Calculated properties

We ran PBEsol on hafnium titanium nitride (HfTiN$_2$) (C2/m) and found that its density of states within about 0.2 eV of the Fermi energy is 0.394 states/eV per atom.
When TeMoO$_6$ (I4/m) is calculated with PBEsol (remark: doubtful), the direction-averaged hole mass m$_h$ (harmonic mean) is 1.697 m0.
We ran EAM (force field) on intermetallic PtAgCuAl (Pmmm) (uniaxial strain ∥ [010]: +0.8%) (remark: doubtful: it relaxed to a cell whose proportions differ from the given one's by over 8%) and found that its atomic volume is 14.6 Å³ per atom.
We ran PBEsol on W$_2$GeSi$_3$ (Cmmm) and found that its lattice parameter along the a axis is 6.459 Å, its lattice constant b is 15.81 Å, its cell length c is 3.229 Å, its crystal density is 10.57 g cm⁻³, its ⟨d$_{NN}$⟩ is 2.612 Å and its minimum distance from W to its nearest neighbors is 2.608 Å.
We ran PBE on hafnium titanium germanide (HfTiGe$_2$) (Cmmm) (uniaxial strain ∥ [010]: +3%) and found that its lattice parameter along the a axis is 3.839 Å, its lattice constant b is 5.008 Å, its cell length c is 7.479 Å, its crystal density is 8.583 g cm⁻³, its ⟨d$_{NN}$⟩ is 2.649 Å and its minimum distance from Hf to its nearest neighbors is 2.743 Å.
When intermetallic CaCdPd$_5$Zn$_5$ (P3m1) is calculated with PBEsol, the atomic volume is 17.0 Å³ per atom.
We ran LDA on ZrSiO4 (F-43m) and found that its formation energy is -3.25 eV per atom. Experiment gives ZrSiO4 (phase not stated) a formation enthalpy of -2022.1 kJ/mol (298 K).
When In7P5As2 (R3m) (+2.4% uniaxial strain along [0001], other dimensions held) is calculated with PBEsol, the strain energy per atom is 5.301 meV atom⁻¹ and the applied uniaxial stress (σ > 0 for tension) is 2.704 GPa.